Simulation summary

reactant complex of the gas-phase abstraction Ni(dmap)2 + H → Ni(CH3N(CH3)CH2C(CH3)O)(dmap) + H2, doublet; dmap: 1-dimethylamino-2-propoxide / ωB97X-D3(BJ) / length of the C–H bond that is cleaved in the reaction 1.11 Å / Mayer bond order (MBO) of the C–H bond cleaved during the reaction 0.91 / internuclear distance R(H–H) of the bond created by the reaction 2.87 Å / H–H Mayer bond order (bond formed in the reaction) 0.00
gaseous W(CO)5⁺, doublet, cation of: pentacarbonyltungsten / ωB97X-D3(BJ) / ZPE 1.103 eV
otherwise H-terminated Si(001)-(2×1), reaction BH3(g) → BH2* + H* (dissociative adsorption; BH2 goes to the Ge atom and H to the Si atom) at the two atoms of one dimer (bare Si and bare Ge), 2.36 nm² cell / HSE06-D3(BJ)//r2SCAN+rVV10 (remark: r2SCAN+rVV10 missed its lab check on barriers) / barrier height referenced to the adsorbed state 0.07 eV / transition state energy with respect to the isolated reactants -1.91 eV
the reactant complex of the gas-phase reaction MoCl5 + Si(OH)(NH2)3 → Mo(OSi(NH2)3)Cl4 + HCl, doublet; second reactant: a molecular model of a silanol on nitride; surface modeled: silicon nitride / ωB97X-D3(BJ) / hydrogen–chlorine distance for the bond that the reaction forms 2.49 Å / Mayer bond order (MBO) of the H–Cl bond created during the reaction 0.00
gaseous AlMe2(tBu), name: (tert-butyl)dimethylaluminium / r2SCAN-D4//ωB97X-D3(BJ) (remark: this method's mean absolute error is over its lab check's limit) / vertical ionization energy 8.14 eV
one Zr atom on free-standing nanoporous graphene with a pore made by removing one carbon hexagon, its 6 rim atoms replaced by N / HSE06+rVV10 on r2SCAN+rVV10 geometries (remark: the same calculation in r2SCAN+rVV10 missed its lab check) / −ΔE_ads at the most stable site, relative to the free atom 7.98 eV / ΔE_min (ref. adatom on pristine sheet) -5.97 eV
gas-phase dissociative ionization e⁻ + BMe2(OSiMe3) → BMe(OSiMe3)⁺ + CH3 + 2 e⁻ / ωB97M-V//ωB97X-D3(BJ) (remark: not checked against measurements) / 0 K thermochemical limit for the reaction 9.31 eV
a-Al2O3 with a surface OH coverage of 7.2 per nm², aniline adsorbed, 1.11 nm² cell / transition-state theory on rev-vdW-DF2//r2SCAN+rVV10 (remark: not checked against measurements; one patch of a glass that a learned potential made; the slab has a lower form) / Ea(molecular desorption, 250 °C) in the Arrhenius rate law 1.19 eV / log10 of the molecular desorption rate constant in s⁻¹ at 150 °C 3.9 / log10 of the molecular desorption rate constant in s⁻¹ at 250 °C 6.6 / log10 of the molecular desorption rate constant in s⁻¹ at 350 °C 8.4 / log10 of the molecular desorption rate constant in s⁻¹ at 450 °C 9.7
the gas-phase dissociative ionization e⁻ + TaCl4(StBu) → TaCl4 + StBu⁺ (rearranged) + 2 e⁻ / r2SCAN-D4//ωB97X-D3(BJ) (remark: not checked against measurements) / 0 K thermochemical limit for the reaction 9.03 eV
gaseous Mo(NH2)4, name: tetraamidomolybdenum / ωB97X-D3(BJ) / distance from central Mo to ligand N 1.929 Å / min ∠N-Mo-N 108 degrees / maximum bond angle θ(N-Mo-N) 112 degrees
gas-phase silylation TiCpCl3 + Si2H6 → Ti(SiH3)CpCl2 + SiH3Cl / ωB97M-V//ωB97X-D3(BJ) / Eckart tunnelling factor κ at 100 °C for the highest TS 1.1 / Eckart tunnelling factor κ at 200 °C for the highest TS 1 / Eckart tunnelling factor κ at 300 °C for the highest TS 1 / Eckart tunnelling factor κ at 400 °C for the highest TS 1
monoclinic hafnium dioxide (P21/c), Lu–C defect pair (LuHf–CO), charge +3, at a 3-fold site of O, C1 symmetry, local vibrational mode: the highest of 3 / RPBE at r2SCAN's lattice (remark: its lab check passed, but had no case like this; the structure may be metastable in r2SCAN) / harmonic wavenumber ν̃ 1255 cm-1
isolated neutral C–Ir diatomic system, lowest electronic state found, head-on collision, by centre-of-mass energy / scalar-relativistic LDA (remark: not checked against measurements) / r_min at 300 eV 0.644 Å / r_min at 1000 eV 0.4444 Å / r_min at 3000 eV 0.2964 Å
α-quartz SiO2(0001) with 9.7 geminal silanols per nm², ordered monolayer of the aminosilane C15H35NSi (O-H* + R-SiMe2(NMe2) → O-SiMe2R* + HNMe2, R = undecyl) / BEEF-vdW on rev-vdW-DF2 geometries (remark: this kind of calculation missed its lab check) / SAM packing density with the lowest energy per adsorbate (1.95 vs 2.44 vs 3.25) 1.95 molecules/nm²
amorphous Si36O75H6 cell representing SiO2 with one OH per six silicon atoms, reaction Si-O + HCl → Si-Cl + H-O of one molecule with one Si-O bond, at one 1.64 Å bond picked for a low transition state, with the attacked Si bonded to 4 O, and the leaving O to 2 Si at an angle of 125° to the bond / rev-vdW-DF2 on r2SCAN+rVV10 geometries (remark: the same calculation in r2SCAN+rVV10 missed its lab check on reaction energies; the glass is a bond-switching model) / ΔE_rxn (vs. free molecule + empty glass, negative = favourable) 0.21 eV
gas-phase dissociation FeCp(CO)⁻ → Fe(CO)⁻ + Cp / ωB97M-V//ωB97X-D3(BJ) (remark: not checked against measurements; spin-contaminated) / fragmentation energy at 0 K 3.69 eV